Simulation summary

1. 2H-MoSe2 (space group P63/mmc) with P replacing 1.56% of the Se atoms (5.0×10²⁰ cm⁻³), layered bulk crystal, periodic neutral dopants, pristine r2SCAN+rVV10 cell, no SOC: r2SCAN on r2SCAN+rVV10 geometries (remark: not checked against measurements; the sampled k-points may miss some valleys) Fermi level position below the valence band maximum of the undoped host at the same hole concentration with a jellium background 0.239 eV
2. GaAs (F-43m) with a substitutional germanium concentration of 1.4×10²¹ cm⁻³ (6.25% of the arsenic sublattice), neutral dopants arranged periodically, fixed undoped r2SCAN cell, without spin-orbit interaction: r2SCAN meta-GGA (remark: not checked against measurements) depth of EF below the valence-band edge for rigid undoped-host bands with the same hole count 0.348 eV, rigid-band density of states at the Fermi level of the undoped host at the same hole concentration 6.4e+21 per eV per cm³